trigonal HfCuF6 (space group #147); optB88-vdW (remark: doubtful: it includes the strain energy of another functional's geometry); energy difference ΔE with respect to the R-3 ordered configuration 89.70 meV per atom
CdIn2SiO6 (space group R3), R3 order with 38% unlike pairs; PBEsol; energy difference ΔE with respect to the R-3 ordered configuration 9.623 meV per atom
rhombohedral Ti3V3MoCo (space group #146); HSE06 (remark: doubtful: it includes the strain energy of another functional's geometry); energy difference ΔE with respect to the R-3 ordered configuration 24.94 meV per atom
trigonal ZnRhF6 (space group #147); LDA (remark: doubtful: it includes the strain energy of another functional's geometry); energy difference ΔE with respect to the R-3 ordered configuration 119.3 meV per atom
trigonal CuPbF6 (space group #143); PBEsol (remark: doubtful); energy difference ΔE with respect to the R-3 ordered configuration 18.29 meV per atom